Task: estimate the r2SCAN+rVV10 result for Cs3Ge2S4 [C2/c].
Answer: average Bader charge of Cs 0.81 e, average Bader charge of Ge 0.83 e and average Bader charge of S -1.02 e

Task: estimate the r²SCAN result for PtY2Ge6 [No. 38].
Answer: Y 4d PDOS per atom integrated over occupied states 2.2, occupied Y 4d band center relative to the Fermi level -2.81 eV, Pt 5d PDOS per atom integrated over occupied states 8.9, occupied Pt 5d band center relative to the Fermi level -4.50 eV, Ge 4s PDOS per atom integrated over occupied states 1.4 and occupied Ge 4s band center relative to the Fermi level -8.80 eV

Q: What does r²SCAN give for Zn6Mg5 [No. 65]?
A: The heat of formation is -0.10 eV atom⁻¹.

Q: What does r2SCAN+rVV10 give for the 119Sn Mössbauer spectrum of BaSnOS [Pbcm]?
A: The Sn isomer shift relative to CaSnO3 or SnO2 is 2.41 mm/s, the tin quadrupole splitting Δ is 1.93 mm/s, the Sn-site Vzz is -23.2 ×10²¹ V/m² and the η of the EFG at Sn is 0.16.

Task: estimate the r2SCAN+U+rVV10 shifted to the HSE06 gap result for MnBaNa2Cl8 [No. 10].
Answer: refractive index (589 nm, nearly ⊥ ab plane) 2.28, refractive index along the b axis at 589 nm 2.39 and n(589 nm) at 5° from the a axis 2.48

Task: estimate the r²SCAN result for Ag4Mg5Ge [No. 123].
Answer: mean Mg Bader volume 6.3 Å^3, mean Ag Bader volume 29.8 Å^3 and mean Ge Bader volume 31.1 Å^3

Task: estimate the r2SCAN+rVV10 shifted to the HSE06 gap result for Rb2SrCl6 [C2/m].
Answer: n∞ 1.71, high-frequency dielectric constant 2.93, refractive index at a wavelength of 589 nm 1.76, zero-frequency electronic birefringence Δn(0) 0.378, optical birefringence at 589 nm 0.456 and Abbe number 20

Q: What does r2SCAN+U shifted to the HSE06 gap give for CdUMoO6 [P42nm]?
A: The computed absorption onset relative to the band gap is 0.34 eV, the absorption threshold for vertical transitions at α = 10 μm⁻¹ is 2.06 eV, the direct contribution to the absorption coefficient at 589 nm is 11 per μm and the theoretical maximum power conversion efficiency of a 0.5 μm thick solar cell from direct absorption is 22.5 %.

Task: estimate the r²SCAN result for Sc8Ge3Te4Se [No. 166].
Answer: G 48.3 GPa, Young's modulus (Y) 119 GPa, Poisson ratio (ν) 0.23, density 5.21 g cm⁻³, bulk modulus 73.5 GPa and AU 0.40

Task: estimate the r²SCAN result for Sn3Rh4Ca2Sb [No. 115].
Answer: heat of formation -0.67 eV atom⁻¹

Task: estimate the r²SCAN result for Li4CeO4 [Cmcm].
Answer: mean Li Bader volume 2.9 Å^3, mean Ce Bader volume 17.4 Å^3 and mean O Bader volume 16.9 Å^3

Q: What does r²SCAN give for In4La2CaBa [No. 166]?
A: The absorption cross section per particle volume (C_abs/V) for a small sphere immersed in water, 400 to 700 nm is 24 μm²/μm³ and the absorption cross section per particle volume (C_abs/V) for a small sphere immersed in water, 700 to 1350 nm is 5.2 μm²/μm³.

Q: What does r²SCAN give for Mg2Y4C [No. 65]?
A: The Y 4d PDOS per atom integrated over occupied states is 2.2, the occupied Y 4d band center relative to the Fermi level is -1.34 eV, the C 2p PDOS per atom integrated over occupied states is 3.4 and the occupied C 2p band center relative to the Fermi level is -2.29 eV.

Task: estimate the r²SCAN result for Y2Pd3GaGe4 [P-4m2].
Answer: Ga 4p PDOS per atom integrated over occupied states 2.2, occupied Ga 4p band center relative to the Fermi level -4.65 eV, Ge 4s PDOS per atom integrated over occupied states 1.3, occupied Ge 4s band center relative to the Fermi level -9.15 eV, Ge 4p PDOS per atom integrated over occupied states 2.9 and occupied Ge 4p band center relative to the Fermi level -3.66 eV

Q: What does r²SCAN give for AlZnY [No. 62]?
A: The net magnetic moment μ is 0.10 μB per atom.

Task: estimate the r²SCAN result for K2Na3AuO4 [C2/m].
Answer: compression modulus 49 GPa

Task: estimate the r²SCAN result for DyMoC2 [Pnma].
Answer: imaginary part of the interband dielectric function at 0.5 eV 54, imaginary part of the interband dielectric function at 0.75 eV 34, imaginary part of the interband dielectric function at 1 eV 19, imaginary part of the interband dielectric function at 1.25 eV 15, imaginary part of the interband dielectric function at 1.5 eV 21 and imaginary part of the interband dielectric function at 2 eV 19

Q: What does r²SCAN give for BaCaAg4In2 [R-3m]?
A: The free-carrier plasma frequency is 4.82 eV, the vF,rms is 6.27 ×10⁵ m/s, the figure of merit ρ0λ is 15.4 ×10⁻¹⁶ Ω m², the minimum plasma frequency is 2.71 eV, the maximum plasma frequency is 5.58 eV and the resistivity scaling figure of merit ρλ for the best axis is 12.2 ×10⁻¹⁶ Ω m².

Task: estimate the r²SCAN result for ZnEuSbF [No. 129].
Answer: bandgap pressure coefficient αP 6.2 meV/GPa, computed dE_g/d ln V -0.32 eV, computed direct-gap volume deformation potential aV -0.32 eV, slope of ln(magnetic moment) vs. ln(volume) 0.03 and bulk modulus 51.2 GPa

Task: estimate the r²SCAN result for Pd6InSb [P4/mmm].
Answer: average interband contribution to Im(ε) in the 800–2500 nm range 50

Task: estimate the r²SCAN result for PtCaSb [No. 62].
Answer: compression modulus 91 GPa

Task: estimate the HSE result for HgCa3F8 [No. 221].
Answer: computed Eg (direct) 5.61 eV, computed fundamental gap including spin–orbit effects 5.23 eV and computed min. direct gap (incl. SOC) 5.34 eV

Task: estimate the r2SCAN+rVV10 result for SnCs2Br2F4 [No. 139].
Answer: E(VB) − E(VB−1) 0.00 eV

Task: estimate the r²SCAN result for AgRhSrP [No. 129].
Answer: Ag-site Vzz 11.8 ×10²¹ V/m², η of the EFG at Ag 0.00, P-site Vzz -2.83 ×10²¹ V/m² and η of the EFG at P 0.00